First-principles data

Calculations on the W-O pair (W_Hf–Oᵢ) in m-HfO₂ (q = 0) with r²SCAN yield a net atomic charge from Bader analysis for one O atom 3.4 Å from the center of the defect of -1.27 e, a net atomic charge from Bader analysis for one O atom 3.5 Å from the center of the defect of -1.29 e and a net atomic charge from Bader analysis for one Hf atom 4.5 Å from the center of the defect of 2.66 e.
Calculations on the vacancy-H pair (V_Zr–Hᵢ) in monoclinic ZrHfO₄ [Pc] (polar orthorhombic phase, Hf and Zr in alternate (001) planes, charge -1, atom: O with 1 O at 1.49 Å, 1 Zr at 2.14 Å and 2 Hf at 2.22 to 2.80 Å, 2.1 Å from the defect) with r²SCAN yield a QTAIM atomic charge of O in the ground state of -0.77 e and a defect-induced change in the Bader charge on oxygen of 0.55 e.
Calculations on an O atom (bonded to O, and to 2 Ru of the surface) of intact adsorbed O2 on clean Ru(0001) surface (coverage 0.99 × 10¹⁴ cm⁻²) with r2SCAN on r2SCAN+rVV10 geometries (remark: at best metastable, as a reacted form is lower) yield a Q_Bader of O (ground state) of -0.48 e, a Bader charge of O with the core hole (hole charge included) of -0.39 e and a screening electrons gained by the adsorbate with the core hole (Bader count, which overstates charge transfer) of 0.85.
With r2SCAN on r2SCAN+rVV10 geometries, we obtain for an O atom (in a molecule with no bond to the surface; bonded to C; accepting an H bond from O) of intact adsorbed hexafluoroacetylacetone (enol) on amorphous SiO₂ bearing 4.1 silicon-bound CH₃ groups per square nanometer (coverage 0.69 × 10¹⁴ cm⁻²) (remark: one small patch, and a learned potential made the glass; at best metastable, as a reacted form is lower) a Q_Bader of O (ground state) of -1.14 e, a Bader charge of O with the core hole (hole charge included) of -0.69 e and a screening electrons gained by the adsorbate with the core hole (Bader count, which overstates charge transfer) of 0.08.
With r2SCAN on r2SCAN+rVV10 geometries, we obtain for an O atom (bonded to C and Hf, and to Al of the surface; O-C 1.42 Å, O-Hf 2.33 Å, O-surface Al 1.85 Å) of intact adsorbed Hf(OMe)4 on non-crystalline Al₂O₃ carrying 7.2 OH per nm² of surface (coverage 0.90 × 10¹⁴ cm⁻²) (remark: one small patch, and a learned potential made the glass; the surface is metastable, as it has a lower form; partly dissociated, with a bond stretched by over 18%; a bond of the surface opens) a Q_Bader of O (ground state) of -1.35 e, a Bader charge of O with the core hole (hole charge included) of -0.78 e and a screening electrons gained by the adsorbate with the core hole (Bader count, which overstates charge transfer) of 0.15.
Calculations on a surface O atom (bonded to 3 Zn, and to Ga of the adsorbate; level with the adsorbate-free surface's top heavy atom) beside the adsorbed product of the step O-H* + GaMe3 → O-GaMe2* + CH4 on hydroxylated w-ZnO(0001) with a bridging OH coverage of 5.6 nm⁻² (coverage 0.92 × 10¹⁴ cm⁻²) with r2SCAN on r2SCAN+rVV10 geometries (remark: the slab has an unscreened polarization field; the product may have lower forms) yield a Q_Bader of O (ground state) of -1.28 e and a Bader charge of O with the core hole (hole charge included) of -0.81 e.
With r²SCAN, we obtain for a Mg dopant on a Cu site in cubic Cu₂O [Pn3̄m] (charge +1, atom: O with 3 Cu at 1.85 to 1.87 Å and 1 Mg at 1.94 Å, 1.6 Å from the defect) a QTAIM atomic charge of O in the ground state of -1.22 e and a defect-induced change in the Bader charge on oxygen of -0.12 e.
With r2SCAN on r2SCAN+rVV10 geometries, we obtain for an O atom (bonded to C; one of 5 alike) of intact adsorbed dicobalt hexacarbonyl tert-butylacetylene on clean a-InGaZnO₄ slab (coverage 0.86 × 10¹⁴ cm⁻²) (remark: one small patch, and a learned potential made the glass) a Q_Bader of O (ground state) of -1.14 e and an initial-state ΔBE(O 1s) range across like atoms (max − min) of 0.27 eV.
Calculations on an O atom (bonded to C and Hf) of intact adsorbed Hf(OMe)4 on clean W(110) surface (coverage 0.88 × 10¹⁴ cm⁻²) with r2SCAN on r2SCAN+rVV10 geometries yield a Q_Bader of O (ground state) of -1.23 e, a Bader charge of O with the core hole (hole charge included) of -0.72 e and a screening electrons gained by the adsorbate with the core hole (Bader count, which overstates charge transfer) of 0.71.
With r²SCAN, we obtain for the C-Ge pair (C_O–Ge_In) in bixbyite In₂O₃ (charge +3, on the In site with 6 O at 2.13 to 2.23 Å, atom: O with 1 C at 1.30 Å and 1 In at 2.19 Å, 1.3 Å from the defect) a QTAIM atomic charge of O in the ground state of -1.26 e and a defect-induced change in the Bader charge on oxygen of 0.03 e.
Calculations on an O atom (bonded to C, and to Mo of the surface) of intact adsorbed RuCpEt(CO)2 on clean Mo(110) surface (coverage 0.89 × 10¹⁴ cm⁻²) with r2SCAN on r2SCAN+rVV10 geometries yield a Q_Bader of O (ground state) of -1.19 e, a Bader charge of O with the core hole (hole charge included) of -0.78 e and a screening electrons gained by the adsorbate with the core hole (Bader count, which overstates charge transfer) of 0.86.
With r²SCAN, we obtain for the Cl-Ge pair (Cl_O–Ge_Zr) in monoclinic ZrO₂ [P2₁/c] (charge +1, on the O site with 3 Zr at 2.05 to 2.16 Å, atom: O with 1 Ge at 1.83 Å and 3 Zr at 2.13 to 2.30 Å, 1.8 Å from the defect) a QTAIM atomic charge of O in the ground state of -1.35 e and a defect-induced change in the Bader charge on oxygen of 0.01 e.
With r²SCAN, we obtain for the H-H pair (Hᵢ–Hᵢ) in anatase TiO₂ (q = +2) an average partial charge from Bader analysis of 2 oxygen atoms 4.3 Å away from the defect center of -1.15 e and an average partial charge from Bader analysis of 2 oxygen atoms 5.6 Å away from the defect center of -1.14 e.
Calculations on a surface O atom (bonded to 4 Mg, and to Si of the adsorbate; 0.5 Å above the adsorbate-free surface's top heavy atom) beside intact adsorbed SiH2Cl2 on bare MgO(100) (coverage 0.71 per nm²) with r2SCAN on r2SCAN+rVV10 geometries (remark: a bond of the surface opens) yield a Q_Bader of O (ground state) of -1.69 e and a Bader charge of O with the core hole (hole charge included) of -0.98 e.
Calculations on an O atom (bonded to S, and to Cu of the surface) of intact adsorbed SO2 on clean Cu(111) surface (coverage 1.14 × 10¹⁴ cm⁻²) with r2SCAN on r2SCAN+rVV10 geometries yield a Q_Bader of O (ground state) of -1.21 e, a Bader charge of O with the core hole (hole charge included) of -0.78 e and a screening electrons gained by the adsorbate with the core hole (Bader count, which overstates charge transfer) of 0.74.
With r²SCAN, we obtain for a C dopant on an O site in monoclinic Ga₂O₃ (net charge +4, at the O lattice position having 3 Ga atoms 1.84 to 1.94 Å away) a net atomic charge from Bader analysis for one O atom 3.4 Å from the center of the defect of -1.28 e, a Bader charge on a single Ga atom at 3.6 Å from the defect centre, the lower of 2 distinct values there of 1.90 e, a Bader charge of one Ga atom 3.6 Å from the defect center (higher value of the 2 types at that distance) of 1.98 e, a net atomic charge from Bader analysis for one O atom 3.7 Å from the center of the defect of -1.29 e, an average partial charge from Bader analysis of 2 oxygen atoms 3.8 Å away from the defect center of -1.29 e and a net atomic charge from Bader analysis for one Ga atom 3.8 Å from the center of the defect of 1.97 e.